Simulation summary

When cobalt metal (No. 194) (in uniaxial strain normal to (11-20), lateral lattice held) is calculated with GGA-PBEsol (remark: past the first instability in PBEsol), the magnetic moment (per 2-atom cell, at 60% tensile strain) is 3.81 μB.